Computed values

r²SCAN gives substitutional H on the N site (HN) (next to 1 Hf and 5 Zr) in tetragonal HfZr₂N₃ (I4/mmm, #139) (substituted fraction x = 1/15) an electronic DOS in a window of about ±0.4 eV centered on the Fermi energy of 0.300 states/eV per atom.
LDA gives orthorhombic Fe₂CoNiB₂(110) surface (Fmm2, #42) (film 5.3 angstroms in thickness) a surface formation energy of 3.18 J m-2.
PBE predicts that a neutral P monovacancy (VP) (4-fold site) in orthorhombic WP₂ (Cmc2₁, #36) (W-rich case, periodic cell with 36 atoms) (remark: doubtful: it includes the strain energy of another functional's geometry) has an E_form of 2.41 eV.
PBE predicts that substitutional Sn on the Sb site (SnSb) in monoclinic TaSbO₅ (Pm, #6) (substituted fraction x = 1/4) has a calculated largest Eg near the Fermi energy of 1.345 eV and a calculated highest occupied to lowest unoccupied eigenvalue gap of 0.000 eV.
LDA predicts that PdAsP (Cc) has an average volume per atom of 17.4 A^3/atom.
r²SCAN gives a (111) slab of IrSi₂ (~10 Å thick, outermost Si replaced by Ge) (remark: doubtful) an electron work function of 4.74 eV.
LDA gives monoclinic ordered Ba₀.₅Ca₀.₅Al₃.₅Ga₀.₅ (P2, #3) (remark: doubtful: it includes the strain energy of another functional's geometry) a formation energy from the elements of -0.24 eV atom⁻¹.
PBEsol predicts that a (101̄0) slab of Ta₂C (~8 Å thick, outermost Ta replaced by W) has an electron work function of 4.12 eV.
LAK predicts that GeSiO4 (C2) (remark: doubtful: it includes the strain energy of another functional's geometry) has a formation energy from the elements of -2.41 eV atom⁻¹.
MACE-MPA-0 (machine-learned potential) gives orthorhombic MoGeSi(100) surface (Pnma, #62) (film 6.2 angstroms in thickness) a surface formation energy of 1.79 J m-2.
PBEsol gives a neutral Sn-on-Au antisite defect (SnAu) in yuanjiangite (AuSn) (Sn-rich case, periodic cell with 32 atoms) (remark: doubtful) an E_form of 0.65 eV.
PBE0+D3(BJ)-ATM predicts that trigonal ordered Cd₀.₂₅Zn₀.₇₅O(112̄0) surface (P3m1, #156) (film 8.4 angstroms in thickness) has an ionization potential of 7.16 eV.
rev-vdW-DF2 predicts that monoclinic Al₃Nb₃N₈ (Pm, #6) has a formation energy from the elements of -1.09 eV atom⁻¹.
PBE gives CrB-type NiB(001) surface (film 5.9 angstroms in thickness) (remark: doubtful: it includes the strain energy of another functional's geometry) a surface formation energy of 2.45 J m-2.
mBJ predicts that gamma-HMnO₂ (P2₁/c, #14) (remark: not the ground state) has a maximum local spin moment of 3.649 Bohr magnetons.
PBE predicts that a (0001) film of Pb (about 15 Å thick, with Sn for the outermost Pb) has an electronic DOS in a window of about ±0.2 eV centered on the Fermi energy of 0.645 states/eV per atom.
CHGNet 0.3.0+D3(BJ) (machine-learned potential) predicts that triclinic In₇Sb₇S₇P₂Te₁₂ (P1, #1) (middle dopant pair) (remark: doubtful: the cells may differ in a second way, such as a distortion that only some of them made, so their differences needn't come from the stated change) has an energy change ΔE on forming the pair from isolated defects of 0.176 eV.
PBE predicts that WC-type MoP(112̄0) surface (film 6.5 angstroms in thickness) has a surface formation energy of 2.30 J m-2.
PBE+D3 gives orthorhombic Si₂GeO₆ (C222, #21) (remark: doubtful: the cell and its end members may not have kept one structure) an energy relative to the composition-weighted average of SiO₂ and GeO₂ in their P6222 forms of 3.108 meV atom⁻¹.
PBEsol predicts that Au substituting for Pt (site 2 of 3) in Pt3NiAl6 (P3m1) (1 in 9) has a unit-cell edge length a of 4.169 Å, a c-axis length of 10.25 Å, an average nearest-neighbor distance at the 11-coordinate dopant site of 2.743 Å and a change in average atomic volume of 0.698 %.
HSEsol gives tetragonal ordered CdS₀.₄Se₀.₄Te₀.₂ (I4̄m2, #119) a calculated lowest direct band-gap energy E_dir of 1.239 eV.
r²SCAN+SOC gives a (110) slab of PdAu (~10 Å thick ({100} of the parent cubic lattice), outermost Au replaced by Pt) (remark: doubtful) an electron work function of 5.39 eV.
PBEsol gives the (11-20) surface of InAlN2 (R3m) (9.9 Å film) an electron affinity χ of 4.35 eV.
vdW-DF-C09 predicts that trigonal Mg₂VBr₆ (P3̄1m, #162) has a maximum local spin moment of 2.835 Bohr magnetons.